Simulation summary

| compound | symmetry | system | theory | remark | result |
|---|---|---|---|---|---|
| diamond cubic Si | Fd-3m | Au on Si's site next to interstitial Cr, net spin 2 μB at charge +1 and 3 μB at charge 0 | r2SCAN meta-GGA | may be a broken-symmetry spin state; such values missed their lab check | photoluminescence linewidth at 0 K for recombination of a conduction-band electron with the defect in charge state +1 0.10 eV |
| α-Ga2O3 | R-3c | interstitial Mg, charge +2 | GGA-PBEsol | - | on-site IFC of Mg (softest axis) 13.1 eV/Å²; on-site IFC of Mg (intermediate axis) 13.1 eV/Å²; on-site force constant of Mg along the stiffest direction 26.5 eV/Å² |
| Sc_Al defect in the topmost plane of the Al-terminated (110) surface of Al₃Ta | - | - | rev-vdW-DF2 | - | z(Sc) − z(top atoms of clean surface) 0.48 Å; off-center displacement of Sc 0.48 Å; minimum Sc–Al interatomic distance 2.82 Å; minimum Sc–Ta interatomic distance 3.07 Å; Bader effective charge of Sc 1.15 e; maximum atomic displacement d_max in the host 0.14 Å |
| SiCl₃(ads) → SiCl₂(ads) + Cl(ads) on Ni-terminated δ-Ni₂Si(100) (axes b < a < c), Si-precovered at 13.4 nm⁻² | - | 1.05 nm² cell | RPBE//rev-vdW-DF2 | the surface itself rearranges; the layer rearranges into a higher form than its reference, and a lower one may exist; the barrier may be too high, as the path starts above the reactants' lowest state; the saddle has no imaginary mode on a rigid slab | transition-state energy relative to the separately adsorbed products 1.29 eV |
| amorphous oxide of In and Zn in the atomic ratio 2:1 | - | O atom (bonded to 4 In; 3.49 Å from the defect) at interstitial H (charge -1; as a hydroxyl; nearest metals Zn at 2.4 Å, In at 2.6 Å, In at 2.7 Å, Zn at 2.8 Å and In at 2.9 Å) | r2SCAN meta-GGA | not checked against measurements; a learned potential made the glass; it may ionize in a larger cell; metals trap two of the electrons, and in HSE06 such forms are almost never as stable as charge +1; includes a lasting rearrangement of the glass; without the cell's charged background, about 0.2 eV higher per unit of positive charge; with the core hole its sign may differ | O 1s binding energy shift in the initial-state approximation, relative to the O mean in the pristine film -0.18 eV; change in the atom's initial-state O 1s binding energy on introducing the defect 0.19 eV |
| F-43m GaSb host with beryllium incorporated at 1.56% of the gallium lattice positions (2.7×10²⁰ cm⁻³) | - | periodic array of neutral dopants, at the undoped r2SCAN+rVV10 lattice, no spin-orbit coupling | TASK on r²SCAN geometries | not checked against measurements | depth of the Fermi level below the VBM (pristine host, same hole density, compensating jellium) 0.175 eV |
| amorphous oxide of In and Zn in the atomic ratio 1:2 | - | defect-free, quenched sample 4 | HSE06 ΔSCF on r²SCAN geometries | such values missed their lab check; a learned potential made the glass | change in the average core-level separation E_b(O 1s) − E_b(In 3d) compared with the In₂O₃ crystal -0.14 eV; change in the average core-level separation E_b(O 1s) − E_b(Zn 2p) compared with the ZnO crystal -0.41 eV |
| iridium monosilicide | Pnma | vacancy-assisted Zr migration, on Ir's site, paired with a vacancy of Ir, axes b < a < c, rich limits set by the pure elements or spontaneous vacancies, ignoring other compounds | optB86b-vdW on r²SCAN geometries | the same calculation in r2SCAN missed its lab check; may not be converged with the cell's size; diffusion in real samples may be far faster | activation energy of diffusion with equilibrium vacancies, Ir-rich 3.75 eV; activation energy of diffusion with equilibrium vacancies, Si-rich 2.45 eV |